[SCAN] NiPt (R-3m), +2% biaxial strain in the (0001) plane: net magnetic moment = 0.60 μB per atom [measured: unstrained NiPt (disordered, Fm-3m): saturation moment per atom 0.25 μB (disordered, vibrating sample magnetometer)]
[r²SCAN] BiSb (R3m, No. 160), +4.5% biaxial strain in the (11-20) plane: calculated band gap = 0.00 eV
[optB88-vdW] VMoC₂ (P4/mmm, No. 123), on the lattice of TaMoC2: density of states within about 0.2 eV of the Fermi level = 0.689 states/eV per atom, mean Fermi velocity = 4.511 10⁵ m/s
[r²SCAN] CuAu-ordered In₀.₅Ga₀.₅P (P4̄m2, No. 115): density = 4.468 g/cm³, mean distance to the nearest neighbour = 2.426 Å, lattice constant a = 4.003 Å, lattice constant c = 5.716 Å, mean distance from the P site to its 4 nearest neighbours = 2.461 Å
[PBE+D3(BJ)] VZr2S3Se3 (P3m1): net magnetic moment = 0.11 μB per atom
[SevenNet-0 (machine-learned potential)] MgSnO₃ (R32, No. 155): volume = 11.7 Å³ per atom
[PBE+D3(BJ)] LaLuAl2O6 (Pmma), Pmma order with 67% unlike pairs (remark: doubtful: it includes the strain energy of another functional's geometry): formation energy = -3.40 eV per atom
[PBE0@PBE] Na₂CO₃ (C2/m, No. 12), +2.4% biaxial strain in the (001) plane: calculated band gap = 6.39 eV
[Stillinger-Weber (force field)] ordered CdS₀.₆Se₀.₄ (Cm, No. 8), -1.5% biaxial strain in the (001) plane: energy relative to the unstrained cell = 4.506 meV/atom, mean in-plane stress, positive in tension = -1.857 GPa
[GGA-PBE] WCu5 (R-3c): volume = 12.7 Å³ per atom
[PET-OMAD-S (machine-learned potential)] Cu2Ga2SSe3 (C2): formation energy = -0.49 eV per atom
[PET-OMAD-S (machine-learned potential)] Ga₂AlNAs₂ (I4̄m2, No. 119): bulk modulus = 89 GPa
[GGA-PBEsol] In4PSb3 (Cm), +2.4% biaxial strain in the (010) plane, other dimensions held: mean distance to the nearest neighbour = 2.729 Å, shortest distance from In to its first shell of neighbours = 2.604 Å, longest distance from In to its first shell of neighbours = 2.928 Å
[r²SCAN] ordered W₀.₅Mo₁.₅N (Cm, No. 8), -3% biaxial strain in the (001) plane: density of states within about 0.4 eV of the Fermi level = 0.521 states/eV per atom, mean in-plane stress, positive in tension = -11.74 GPa
[B3LYP] In₅ScN₆ (Pmm2, No. 25), on the lattice of In5AlN6: calculated band gap = 1.63 eV
[GGA-PBEsol] NbTiN₂ (P4/mmm, No. 123), on the lattice of HfTiN2: mean distance to the nearest neighbour = 2.183 Å, mean distance from the Nb site to its 6 nearest neighbours = 2.186 Å